1. Bi2SrBaS5 (space group Cm, monoclinic): r2SCAN d_min(Sr–first shell) 2.989 Å, maximum distance from Sr to its first-shell neighbors 3.274 Å